Computed values

rev-vdW-DF2 predicts that the reaction SiOC(CH3)(CHC(CH3)(O))* → acac* + Si* on Rh(100) (acac: acetylacetonate) (remark: the barrier may be too low, as DFT didn't follow the whole path) has an O-Si bond length in the transition state (breaking bond) of 2.58 Å, a modulus of the imaginary harmonic frequency of the transition structure on a rigid slab of 33 1/cm, a q_ads(TS), net Bader charge of 0.25 e and a zero-point energy contribution to the forward activation barrier of -0.02 eV.